Calculated properties

ωB97M-V//ωB97X-D3(BJ) run on the gas-phase dissociation TiCl4(NCMe) → TiCl3(NCMe) + Cl, NCMe: acetonitrile (remark: not checked against measurements) finished: bond strength (BDE, 0 K) = 2.89 eV
PBE0-D3(BJ)//ωB97X-D3(BJ) run on the reactant complex of the gas-phase addition MoO2Br2 + CH3OH → MoO(CH3O)(OH)Br2, singlet (remark: not checked against measurements) finished: H − H(separated reactants) at 298 K = -40.0 kJ mol⁻¹
DFT-LDA run on wurtzite AlN with Zn on 12.5% of the cation sites and Ti on 12.5% of the cation sites, stress-free, one quasi-random Al36Zn6Ti6N48 cell (remark: the same calculation in r2SCAN+rVV10 missed its lab check) finished: thickness coupling coefficient kt² = 10.6 %
PW6B95-D3(BJ)//ωB97X-D3(BJ) run on gas-phase reaction Al(CH3CH(CH3)O)(CH3)2 + Si(OCH3)(OSiH3)3 → Al(OSi(OSiH3)3)(CH3CH(CH3)O)(CH3) + C2H6, second reactant: a molecular model of a methoxy group; surface modeled: silica (remark: not checked against measurements) finished: Δ‡H at 298 K (singlet PES, referenced to separated reactants) = 129.2 kJ mol⁻¹
r2SCAN+rVV10 with spin–orbit coupling run on Re on Zr's site in free-standing monolayer 1T-ZrS2 (remark: such values missed their lab check) finished: transition level ε(+1/+2) measured from the VBM = -0.24 eV, transition level ε(+1/+2) measured down from the CBM = 1.74 eV, vacuum-referenced (+2/+1) charge transition level = -7.00 eV, transition level ε(0/+1) measured from the VBM = 0.09 eV, donor ionization energy (0/+1) = 1.41 eV, vacuum-referenced (+1/0) charge transition level = -6.67 eV
r²SCAN run on interstitially incorporated Cu in amorphous Ge2As3Se5, charge state q = 0, arithmetic mean over cells (remark: a learned potential made the glass; the guest binds to a flaw of the glass in some cells; charge or spin leaves the guest in some cells) finished: Bader charge of Cu in the initial state of the migration = 0.39 e, M_tot at the migration IS = 1 μB, nearest-neighbor distance of Cu in the initial state of migration = 2.34 angstrom, E_strain(IS) of the amorphous host, migration = 0.86 eV
r2SCAN+rVV10 run on a-TiO2 slab with 4.1 surface OH per nm², reaction [C5H5N]H* + Ru(EtCp)2 → [C5H5N]Ru(EtCp)* + EtCpH (Ru(EtCp)2 = bis(ethylcyclopentadienyl)ruthenium) at a full inhibitor layer of pyridine (bound by pyridine + H* → C5H6N*; 1.4 per nm²), cell footprint 1.46 nm² (remark: one patch of a glass that a learned potential made; the reference layer relaxed to a lower form) finished: Bader partial charge on the reacting H atom in the transition-state structure = 0.36 e, Bader partial charge on the reacting N atom in the transition-state structure = -1.27 e, Bader partial charge on the reacting Ru atom in the transition-state structure = 0.78 e, Bader partial charge on the reacting C atom in the transition-state structure = -0.16 e
transition-state theory on HSE06-D3(BJ)//r2SCAN+rVV10 run on otherwise H-covered Si(001)-2×1, with one C atom just under the site, reaction SiHCl3(g) → SiHCl2* + Cl* (dissociative adsorption) at the two atoms of one dimer (bare Si and bare Si), 2.36 nm² cell (remark: r2SCAN+rVV10 missed its lab check on barriers) finished: log₁₀ of the first-order rate constant for reaction from the adsorbed state, in s⁻¹, at 800 °C = 11.4, log₁₀ of the first-order rate constant for reaction from the adsorbed state, in s⁻¹, at 1000 °C = 11.5